{"formula": "Zn2SnO4 (P4122) with Al on 3.12% of the Zn sites (7.7×10²⁰ cm⁻³)", "case": "periodic array of neutral dopants, site beside 6 O, at the undoped r2SCAN lattice, no spin-orbit coupling", "xc": "r2SCAN meta-GGA", "remark": "the same calculation in HSE06 missed its lab check", "optical effective mass along c (undoped host with as many electrons in rigid bands) [m_e]": 0.403, "optical effective mass perpendicular to c (undoped host with as many electrons in rigid bands) [m_e]": 0.397}
{"formula": "P21/c HfO₂ with Se substituting for 3.12% of the anions", "case": "Hf₃₂O₆₂Se₂ supercell, cell shape and volume relaxed to zero stress", "xc": "DFT-LDA", "mean static permittivity (at fixed strain)": 19.1, "lowest principal static permittivity (at fixed strain)": 15.6, "middle principal static permittivity (at fixed strain)": 19.5, "highest principal static permittivity (at fixed strain)": 22.2}
{"formula": "silicon (Si)", "sg": "Fd3̄m, cubic", "case": "interstitial Ni in the core of the full 60° dislocation, Burgers vector 1/2⟨110⟩, line along ⟨110⟩, glide plane (111), core structure: glide set, with a 5/7 ring and its core atoms paired along the line, one defect per 15.4 Å of line", "xc": "r2SCAN meta-GGA", "remark": "this method missed its lab check; the clean dislocation would itself be charged", "binding energy to the dislocation (positive if they attract, charge 0) [eV]": 0.48}
{"formula": "hydroxylated rutile SnO₂ (110) surface with terminal and bridging OH densities of 4.7 and 4.7 nm⁻² respectively", "case": "reaction O-H* + Sn(iPr)(NMe2)3 → O-Sn(iPr)(NMe2)2* + HNMe2 (first ligand exchange), A = 1.29 nm² per surface cell", "xc": "r2SCAN+rVV10", "remark": "not checked against measurements; other bonds change too; sensitive to the slab's thickness", "reaction energy (from the separated reactants to the separated products) [eV]": -1.11, "reaction energy (from the separated reactants to the adsorbed products, before desorption) [eV]": -1.72, "desorption energy of the gaseous product [eV]": 0.61}
{"formula": "amorphous Ga-Zn oxide (Ga:Zn = 5:1)", "case": "O atom (neighbours Ga at 1.78 Å (which has 4 O), Ga at 1.83 Å (6 O); 3.28 Å from the defect) at an O vacancy holding one H (charge +1; as H on metal; the missing O was bonded to 3 Ga; nearest metals Ga at 1.6 Å, Ga at 1.9 Å, Ga at 3.0 Å, Ga at 3.2 Å and Ga at 3.6 Å)", "xc": "r2SCAN meta-GGA", "remark": "such values missed their lab check; a learned potential made the glass; includes a lasting rearrangement of the glass; the sign means little, as η is near 1", "quadrupole coupling C_Q of ¹⁷O [MHz]": -4.25, "field-gradient asymmetry η": 0.95}
{"formula": "reaction of Al(CH₃)₂Cl with HBr to form Al(CH₃)₂Br and HCl in the gas phase", "xc": "ωB97M-V//ωB97X-D3(BJ)", "Eckart tunneling factor at the highest transition state (100 °C)": 1, "Eckart tunneling factor at the highest transition state (200 °C)": 1, "Eckart tunneling factor at the highest transition state (300 °C)": 1, "Eckart tunneling factor at the highest transition state (400 °C)": 1}
{"formula": "hydrogen interstitial defect in a-In-Si-O, In/Si = 14/1", "case": "charge +1 (hydroxyl), O–In bond lengths 2.14, 2.19 and 2.46 Å, H to next O 1.58 Å", "xc": "r2SCAN meta-GGA", "remark": "a learned potential made the glass; this method's wavenumbers just missed their lab check", "harmonic O-H stretch wavenumber [cm-1]": 2963, "O-H bond length [Å]": 1.003, "Bader charge of H [e]": 0.62}
{"formula": "amorphous InGaZnO₄ with 6.9 OH/nm²", "case": "band of the bend of OH bonded to Ga (mixed with the bend of OH bonded to two Zn; the higher in wavenumber of 2 such; one mode per cell) at the reacting site before the step O-H* + O-AlMe2* → (O)2AlMe* + CH4 (earlier: AlMe3 monomer binds at O-H and loses Me as CH4), in-plane cell area of 1.2 nm²", "xc": "DFT (PBEsol)", "remark": "not checked against measurements; one small patch, and a learned potential made the glass; rough, from few k-points", "infrared intensity (per cell, summed over both in-plane directions) [km/mol]": 300}
{"formula": "hexagonal lanthanum oxide", "case": "Co_La, net spin moment: 5 μB for charge +3, 6 μB for charge +2", "xc": "DD-r2SCAN + one-dimensional multiphonon theory with HSE06 coupling", "remark": "the same atoms are lower as another defect; may be a broken-symmetry spin state; the spin is unsure; the host also self-traps holes; such values missed their lab check badly, and real capture can be far faster", "direct multiphonon capture cross-section at 300 K (hole capture at charge +2) [cm²]": 4e-18}
{"formula": "amorphous In-Ga-Zn oxide (In:Ga:Zn = 3:1:1)", "case": "O atom (bonded to 2 In and 1 Ga; 3.48 Å from the defect) at interstitial H (charge -1; as a hydroxyl; nearest metals Ga at 2.4 Å, Ga at 2.4 Å, In at 3.0 Å, In at 3.0 Å and Zn at 3.3 Å)", "xc": "LAK on r2SCAN geometries", "remark": "such values missed their lab check; a learned potential made the glass; metals trap two of the electrons, and in HSE06 such forms are almost never as stable as charge +1; includes a lasting rearrangement of the glass", "quadrupole coupling C_Q of ¹⁷O [MHz]": 4.86}
{"formula": "amorphous InGaZnO_x (In/Ga/Zn molar ratio 5/1/3)", "case": "O atom (bonded to 3 In and 1 Zn; 3.59 Å from the defect) at interstitial H (charge -1; as a hydroxyl; nearest metals In at 2.5 Å, In at 2.5 Å, Zn at 2.5 Å, In at 2.6 Å and In at 2.7 Å)", "xc": "r2SCAN meta-GGA", "remark": "not checked against measurements; a learned potential made the glass; it may ionize in a larger cell; metals trap two of the electrons, and in HSE06 such forms are almost never as stable as charge +1; includes a lasting rearrangement of the glass; without the cell's charged background, about 0.2 eV higher per unit of positive charge; with the core hole its sign may differ", "initial-state O 1s binding-energy shift (relative to its element's mean in the defect-free film) [eV]": -0.05, "initial-state O 1s binding-energy shift (relative to the same atom without the defect) [eV]": -0.13}
{"formula": "amorphous In-Ga-O with In:Ga = 2:1", "case": "In atom (bonded to 5 O; 3.91 Å from the defect) at an O vacancy with one H 4.4 Å away (charge +1; as H on metal; the missing O was bonded to 1 In and 2 Ga; the metals nearest to the vacant site are Ga at 2.1 Å, Ga at 2.5 Å, In at 2.7 Å, In at 3.1 Å and Ga at 3.2 Å)", "xc": "r2SCAN meta-GGA", "remark": "such values missed their lab check, which had only other elements; a learned potential made the glass", "quadrupole coupling C_Q of ¹¹⁵In [MHz]": 213, "field-gradient asymmetry η": 0.77}